Y4In3Cu in Im-3m by LDA → calculated band gap 0.00 eV
ilmenite-type magnesium metasilicate by PBE → density 3.686 g/cm³, mean distance to the nearest neighbour 1.829 Å, lattice constant a 4.782 Å, lattice constant c 13.70 Å, mean distance from Si to its 6 nearest neighbours 1.815 Å [lab value: density = 3.8 g/cm³ (ilmenite, 298 K), a = 4.735, c = 13.576 Å (akimotoite (ilmenite type), 298 K, after decompression from high-pressure run)]
Zr2Sn3Se10 in C2/m by PBE+D3(BJ) → density of states within about 0.4 eV of the Fermi level 0.233 states/eV per atom
HfZrSi2O8 in I-4, N substituting for O (site 1 of 2), 1 in 16 by PBEsol → lattice constant a 4.740 Å, lattice constant c 10.44 Å, mean distance from the doped site to its nearest neighbour 1.729 Å, change in volume per atom 0.824 %